Formula  System  Theory  Remark  Result
a free-standing (001) film of 6 cation layers cut from antipolar orthorhombic (Pbca) Hf0.5Zr0.5O2  indexed on a 10.0 × 5.2 × 5.1 Å cell, Hf and Zr in alternate planes, bare, doped with 1 La for Hf and 1 interstitial H per 53 Å² cell, dopants in the middle layers  r²SCAN+rVV10  not checked against measurements; includes a rearrangement of a face  solution energy (taking up hexagonal La2O3 and H2O and giving off monoclinic HfO2) 0.405 eV per La; magnitude of the change on doping in the vacuum-level step 0.18 eV
a free-standing (001) film of 6 cation layers cut from antipolar orthorhombic (Pbca) HfO2  indexed on a 10.0 × 5.2 × 5.0 Å cell, bare, doped with 2 La for Hf and 1 O vacancy per 52 Å² cell, dopants in the outermost cation layer  PBEsol on r²SCAN+rVV10 geometries  not checked against measurements  solution energy (taking up hexagonal La2O3 and giving off monoclinic HfO2) -0.548 eV per La; change on doping in the vacuum-level step (face near the dopants minus far face) -2.24 eV
vacuum-separated ZrO2 (001) slab containing 6 cation layers and constructed from the monoclinic structure (space group P21/c)  2×1 cell, bare, doped with 1 La for Zr and 1 F for O per 54 Å² cell, dopants in the middle layers  r²SCAN on r²SCAN+rVV10 geometries  not checked against measurements  solution energy (taking up hexagonal La2O3 and HF and giving off monoclinic ZrO2 and H2O) -0.689 eV per La; magnitude of the change on doping in the vacuum-level step 0.00 eV
8-cation-layer α-Al2O3(01-12) slab (corundum, R-3c) in vacuum  indexed on a 4.8 × 4.8 × 13.0 Å cell, 2×2 cell, bare, doped with 1 La for Al per 97 Å² cell, dopants in the outermost cation layer  r²SCAN+rVV10  not checked against measurements  solution energy (taking up hexagonal La2O3 and giving off corundum) -0.626 eV per La; change on doping in the vacuum-level step (face near the dopants minus far face) -1.32 eV